{"compound": "alpha-GeN2Sr2", "method": "HSE06 hybrid DFT", "calculated bandgap energy [eV]": 0.3}